According to PBEsol, HfNO$_2$Sc (space group I2$_1$2$_1$2$_1$, orthorhombic) has a hole effective mass m$_h$* harmonically averaged over directions of 0.951 m₀. At the HSE06 level, Ba6As3P (space group Cm) shows a calculated smallest direct gap of 0.937 eV and a hole effective mass m$_h$* harmonically averaged over directions of 0.363 m₀. At the N12 level, Ir$_2$Nb$_5$Ti (space group P$\bar{4}$m2, tetragonal) shows a heat of formation of -0.5 eV atom⁻¹. According to MACE-MPA-0 (machine-learned potential), Sb$_5$ScY$_4$ (space group I4/m, tetragonal) has a modulus of rigidity (Hill average) of 35.81 GPa, a Hill-averaged Young's modulus of 89.38 GPa, a stiffness matrix element C11 of 127.9 GPa, a stiffness matrix element C12 of 31.82 GPa, a stiffness matrix element C13 of 18.49 GPa and a stiffness matrix element C33 of 138.8 GPa. At the LDA level, Mg$_5$S$_4$SnTe$_2$ (space group P3m1, trigonal) shows a hole effective mass m$_h$* harmonically averaged over directions of 0.456 m₀. At the PBEsol level, CoNi3 (space group I4/mmm) shows a softest optical mode frequency at q = 0 (negative if unstable) of 217.4 cm^-1. According to HSE06, HgMg$_3$S$_6$Zn$_2$ (space group P1, triclinic) (ordered Cm structure with 40% unlike-atom pairs) has a calculated band gap of 2.9 eV. According to HSE06+D3, AsN$_9$ (space group R$\bar{3}$, rhombohedral) has an effective mass of electrons of 4.03 m₀. According to SevenNet-l3i5 (machine-learned potential), rhombohedral ReSnF6 (space group R-3, rhombohedral) (remark: without LO-TO splitting) has a highest Γ-point phonon frequency of 530 cm^-1. According to HSE06, AgAl$_4$Ni$_2$ (space group R$\bar{3}$m, rhombohedral) (remark: doubtful: it includes the strain energy of another functional's geometry) has a heat of formation of -0.3 eV atom⁻¹. According to rev-vdW-DF2, I$_4$MgV (space group C2/m, monoclinic) (parallel spins) has a maximum atom-resolved spin moment of 2.640 μ_B. According to revPBE0, stannite CdCu$_2$SiTe$_4$ (space group I$\bar{4}$2m, tetragonal) (-1.2% (110) biaxial strain) (remark: doubtful: the k-points may have missed a band edge, or a crossing of bands) has a calculated band gap of 1.9 eV.